(100)-oriented InAlO3 surface (C2/m), 12.8 Å film by r2SCAN meta-GGA -> electron affinity χ 4.0 eV
NiFe (Pmma), (001) surface, 17.2 Å film by vdW-DF2 -> work function 4.5 eV
(100)-oriented BaAl4 surface (I4/mmm), 13.6 Å film by PBEsol+D3(BJ) (remark: doubtful: it includes the strain energy of another functional's geometry) -> surface formation energy 1.2 J/m²
LiFeAs (P4/nmm), (100) surface, 3.8 Å film by revPBE (remark: doubtful: it includes the strain energy of another functional's geometry) -> surface formation energy 0.9 J/m²
Sb2SeS2, 2D slab by DFT (PBE) -> electron affinity χ 5.2 eV
ilmenite-type sodium bismuthate(V), Li_Na, 1 in 6 by DFT (PBE) -> theoretical widest band gap in the vicinity of the Fermi level 1.007 eV, theoretical energy separation between the highest filled and lowest empty states 1.007 eV [experiment: undoped NaBiO3 (R-3): band gap 2.62 eV]
(001)-oriented hafnium phosphide surface (Fm-3m), 15.7 Å film by r2SCAN meta-GGA -> work function 3.7 eV
Y3Sc2Al2N7 (R3m), S_N (site 2 of 7), 1 in 21 by DFT (PBEsol) (remark: doubtful) -> net spin magnetisation per cell 0.001 μB, maximum local spin moment 0.000 μB
C (Fd-3m) by MEAM (force field) -> modulus of rigidity (Hill average) 291.4 GPa, aggregate Young's modulus Y (VRH) 717.5 GPa, second-order elastic constant C11 641.6 GPa, second-order elastic constant C12 346.2 GPa, second-order elastic constant C44 458.2 GPa, Poisson's ratio (Voigt–Reuss–Hill average) 0.231 [experiment: shear modulus 530.6 GPa (diamond, 300 K), Young's modulus 1000 GPa (diamond), C11 1076.4 GPa (cubic, 298 K), C12 124 GPa (cubic, single crystal), C44 576 GPa (diamond, 300 K), Poisson's ratio 0.07 (diamond, 298 K)]
NbMoSe4 (Cm), 2D slab, 2 layers by PBE+D3(BJ) -> density of states N(E) averaged over approximately E_F ± 0.2 eV 0.637 states/eV per atom
Ti2Mo3, (100) surface slab, about 13 Å thick ({211} on the underlying cubic axes) by DFT (PBEsol) -> a 2.762 Å, lattice parameter b 4.417 Å, average nearest-neighbor distance 2.579 Å, distance between the outermost atomic planes 11.07 Å
(010)-oriented YSc2N3 surface (Immm), 4.6 Å film by DFT (PBEsol) -> surface formation energy 1.1 J/m²
Al$_2$SbBi (P$\bar{4}$m2, #115), neutral aluminum-on-bismuth antisite defect, vs. pure elements, 32 atoms/cell by PET-MAD-S 1.6 (machine-learned potential) -> defect formation enthalpy ΔH_f 2.1 eV
(11-20)-oriented TaAl surface (P-6m2), 7.3 Å film by EAM (force field) -> surface formation energy 1.6 J/m²
(0001)-oriented β-tin(IV) nitride surface, 8.7 Å film by DFT (PBE) -> surface formation energy 1.5 J/m²
(010)-oriented ordered Mg0.5Cd0.25Zn0.25O surface (Cm), 6.7 Å film by WC (remark: doubtful: it includes the strain energy of another functional's geometry) -> surface formation energy 1.2 J/m²